crystal	symmetry	system	method	result
CdCr2GeO6	R3	same cell size and shape as CdCr2SnO6	HSE06	theoretical band gap 3.79 eV
MnFe5In4	P4/mmm	-	GGA-PBEsol	volume 14.5 Å³ per atom
PdNiIn4	P4/mmm	-	LAK	density of states within about 0.2 eV of the Fermi level 0.431 states/eV per atom
Ga3AsSeS2	Cm	-	r²SCAN	hole mass (harmonic mean over directions) 0.414 m_e
GaAlBSb3	Cm	-	HSE06	longitudinal speed of sound in a polycrystal 4.902 km/s; transverse speed of sound in a polycrystal 2.906 km/s; elastic Debye temperature 327.8 K
IrNiFe2Ag3	Cm	-	SevenNet-l3i5 (machine-learned potential)	formation energy 0.27 eV per atom
Li5NI2	Immm	-	PET-OMAD-S+D3(BJ) (machine-learned potential)	bulk modulus 29 GPa
LaAu	Pm-3m	-	BEEF-vdW	formation energy -0.79 eV per atom